First-principles data

crystal & space group & method & result \\
\hline
hexagonal Ca-Al compound Ca$_4$Al$_5$ & No. 194 & r2SCAN & mean Bader charge on calcium atoms 1.25 e; mean Bader charge on aluminum atoms -1.00 e \\
tetragonal Hf-Rh-In compound HfRh$_4$In$_3$ & No. 139 & r2SCAN & mean Bader charge on hafnium atoms 1.75 e; mean Bader charge on rhodium atoms -0.87 e; mean Bader charge on indium atoms 0.58 e \\